Simulation summary

TiNi3Si8 (titanium nickel silicide) in R-3m, Co_Ni (site 2 of 2), 1 out of 12 by optB88-vdW => density of states within about 0.4 eV of the Fermi level 0.381 states/eV per atom
Hf2TaS4Se2 in P-3m1, Bi substituting for S (site 2 of 2), 1 in 16 by rVV10 => density of states within about 0.4 eV of the Fermi level 0.336 states/eV per atom